{"formula": "δ-Al₃Ni₂", "case": "point defect Sn_Al (11-fold site), 1 of 18 replaced", "xc": "PET-MAD-S 1.6 (machine-learned potential)", "substitution energy [eV]": 0.84}
{"formula": "Ti₄TaAl₅", "sg": "P4/mmm, no. 123", "case": "point defect Ga_Al (site 2 of 3), 1 of 20 replaced", "xc": "r2SCAN meta-GGA", "substitution energy [eV]": 0.00}